First-principles data

tetragonal CuGaSe₄Si in I-4
functional: r²SCAN+rVV10
formation energy: -0.54 eV/atom